Simulation summary

tetragonal NaZnVO₄ in I4̄ | r²SCAN, for one domain at 0 K | magnitude of the longitudinal piezoelectric coefficient d33 along c 0.0 pC/N